Within LDA, SbP3S2Se4 in Cm (remark: doubtful: the cell and its end members may not have kept one structure) is found to have an E_mix (ref. P2SSe2 and Sb2SSe2, both C2/m) of 6.073 meV per atom.
Sb3PS2Se4 in Cm was studied in HSE06+D3(BJ) (remark: doubtful: the cell and its end members may not have kept one structure), where its E_mix (ref. P2SSe2 and Sb2SSe2, both C2/m) equals 23.37 meV per atom.